| crystal | case | functional | remark | formation energy w.r.t. Co(s) + CH<sub>4</sub>(g) + H<sub>2</sub>O(g) + H<sub>2</sub>(g) [eV] | adsorption energy difference from the bare surface (positive if weaker) [eV] |
|---|---|---|---|---|---|
| adsorbed Co(CO)<sub>2</sub> on the Si-terminated (111) surface of CoSi<sub>2</sub> at a preadsorbed Si coverage of 16.1 atoms nm⁻² | lateral cell area: 1.12 nm² | RPBE//rev-vdW-DF2 | the same calculation in rev-vdW-DF2 missed its lab check on clean surfaces | 3.09 | 0.34 |